Computed values

Compound & Space group & Case & Method & Energy of cleavage [J m⁻²] \\
\hline
monoclinic HfZrSn₂S₈ & Pm & two-dimensional structure, number of layers: 2 & r²SCAN+D3(BJ) & 0.31 \\